the study of doping limits (r2SCAN+rVV10, against HSE06's band edges) predicts that LiAlGeS$_4$ (space group I$\bar{4}$) has a depth of the n-type pinning level below the bottom of the conduction band of 1.01 eV, a p-type Fermi-level pinning energy above the valence-band maximum of 1.38 eV and a minimum of the electron and hole doping limits of 1.01 eV.

the study of doping limits (r2SCAN, against HSE06's band edges) predicts that BiGa2Se4 (space group P4/nnc) has a depth of the n-type pinning level below the bottom of the conduction band of 0.63 eV.

the study of doping limits (r2SCAN, against HSE06's band edges) predicts that AgBO2 (space group Cc) has a depth of the n-type pinning level below the bottom of the conduction band of 1.30 eV, a p-type Fermi-level pinning energy above the valence-band maximum of -0.37 eV and a minimum of the electron and hole doping limits of -0.37 eV.

the study of doping limits (r2SCAN+rVV10, against HSE06's band edges) gives CuGeAsS (space group R3m) a depth of the n-type pinning level below the bottom of the conduction band of -0.401 eV and a p-type Fermi-level pinning energy above the valence-band maximum of -0.79 eV.

the study of doping limits (r2SCAN+rVV10, against HSE06's band edges) predicts that Ag$_2$Ga$_2$Te$_3$Se (space group C2) has a depth of the n-type pinning level below the bottom of the conduction band of 0.483 eV and a p-type Fermi-level pinning energy above the valence-band maximum of -0.20 eV.

the study of doping limits (r2SCAN, against HSE06's band edges) predicts that Ba$_2$CdTe$_3$ (space group Pnma) has a depth of the n-type pinning level below the bottom of the conduction band of 0.33 eV, a p-type Fermi-level pinning energy above the valence-band maximum of -0.26 eV and a minimum of the electron and hole doping limits of -0.26 eV.

the study of doping limits (r2SCAN, against HSE06's band edges) predicts that orthorhombic perovskite praseodymium indate has a depth of the n-type pinning level below the bottom of the conduction band of 0.219 eV and a p-type Fermi-level pinning energy above the valence-band maximum of 0.69 eV.

the study of doping limits (r2SCAN, against HSE06's band edges) gives CaMg3(CO3)4 (space group R32) a depth of the n-type pinning level below the bottom of the conduction band of 2.41 eV and a p-type Fermi-level pinning energy above the valence-band maximum of 0.57 eV.

the study of doping limits (r2SCAN, against HSE06's band edges) gives TiSn$_3$O$_8$ (space group Immm) a depth of the n-type pinning level below the bottom of the conduction band of -0.71 eV, a p-type Fermi-level pinning energy above the valence-band maximum of 0.91 eV and a minimum of the electron and hole doping limits of -0.71 eV.

the study of doping limits (r2SCAN, against HSE06's band edges) predicts that MgHgZn$_2$S$_4$ (space group I$\bar{4}$2m) has a depth of the n-type pinning level below the bottom of the conduction band of 0.287 eV and a p-type Fermi-level pinning energy above the valence-band maximum of 0.13 eV.

the study of doping limits (r2SCAN+rVV10, against HSE06's band edges) predicts that chalcopyrite zinc silicon arsenide has a depth of the n-type pinning level below the bottom of the conduction band of 0.386 eV and a p-type Fermi-level pinning energy above the valence-band maximum of -0.40 eV.

the study of doping limits (r2SCAN, against HSE06's band edges) gives AgCu2PS4 (space group Pmn21) a depth of the n-type pinning level below the bottom of the conduction band of 1.47 eV and a larger of the n-type and p-type doping limits of 1.47 eV.

the study of doping limits (r2SCAN, against HSE06's band edges) gives Sc$_4$In$_2$O$_9$ (space group P$\bar{3}$c1) a depth of the n-type pinning level below the bottom of the conduction band of 1.03 eV.

the study of doping limits (r2SCAN, against HSE06's band edges) predicts that CdZn3O4 (space group P3m1) has a depth of the n-type pinning level below the bottom of the conduction band of -1.76 eV, a p-type Fermi-level pinning energy above the valence-band maximum of 0.33 eV and a minimum of the electron and hole doping limits of -1.76 eV.

the study of doping limits (r2SCAN, against HSE06's band edges) predicts that HfTeO5 (space group C2/c) has a depth of the n-type pinning level below the bottom of the conduction band of 1.03 eV and a p-type Fermi-level pinning energy above the valence-band maximum of 0.72 eV.

the study of doping limits (r2SCAN+rVV10, against HSE06's band edges) gives MgHg2Se2S (space group Cmc21) a depth of the n-type pinning level below the bottom of the conduction band of -0.45 eV and a p-type Fermi-level pinning energy above the valence-band maximum of 0.22 eV.